Computed values

| formula | space group | method | dense-line contrast of the mask [%] | mask-induced best-focus difference between two pitches [nm] |
|---|---|---|---|---|
| hexagonal tantalum iridium boride Ta₇Ir₆B₈ | P6/m | Meep, on r2SCAN | 94.8 | 6.1 |
| orthorhombic LaSiO | Cmcm | Meep, on r2SCAN | 97.2 | 6.1 |
| WReSi2 | P-6m2 | Meep, on r2SCAN | 95.6 | 4.5 |
| cubic aluminum hafnium selenide AlHf₄Se₈ | F-43m | Meep, on r2SCAN | 97.5 | 5.5 |